DFT results

N(Si)2 dangling-bond defect near the interfaces of Si3N4 with the polar faces of GaN, 4.6 Å inside the a-Si3N4 layer, measured from interface 2 with the N-face (000-1) of GaN by TASK (remark: one site in one model; shallow levels aren't counted; the defect moves or rebonds away from this site) -> energetically favoured charge state with EF at the top of the GaN valence band 1 e, stable charge state for the Fermi level at the GaN conduction band minimum -1 e